otherwise H-terminated Si(001)-(2×1), reaction NH3(g) → NH2* + H* (dissociative adsorption) at the two atoms of one dimer (bare Ge and bare Ge), surface cell area 2.36 nm² / r2SCAN+rVV10 (remark: not checked against measurements) / energy of adsorption before reaction, with negative values for bound states -1.16 eV / ΔE_rxn from the separated reactants to the product -1.25 eV
hydrogen-terminated silicon (111) with one Si-H bond per top-layer atom, etch step (*Si)SiHF2 + H2O(g) → *SiH + SiHF2(OH)(g) (H2O breaking the last Si-Si back bond), 1.15 nm² supercell / RPBE//r2SCAN+rVV10 (remark: not checked against measurements) / energy change on adsorption of the intact reactant (negative if bound) 0.03 eV / ΔE_rxn with reactants and products at infinite separation -1.07 eV / adsorbed product complex energy with respect to the isolated reactants -0.96 eV / energy required to desorb the volatile reaction product -0.11 eV
alpha-cristobalite SiO2 (101) surface, single silanol coverage 4.9 /nm², reaction O-MoCl4* + AlEt3 → O-MoEtCl3* + AlEt2Cl (ligand swap with a co-reactant; following O-H* + MoCl5 → O-MoCl4* + HCl; the grafted Mo is bonded to one O of the surface), surface cell area 1.63 nm² / HSE06-D3(BJ)//r2SCAN+rVV10 (remark: not checked against measurements) / energy of adsorption before reaction, with negative values for bound states -1.69 eV / energy of the separated products relative to the separated reactants -1.06 eV / reaction energy from separated reactants to separated products, best site found -1.09 eV / product-complex energy relative to the separated reactants (products adsorbed, not yet desorbed) -2.38 eV / energy cost of desorbing the gaseous product from the surface 1.32 eV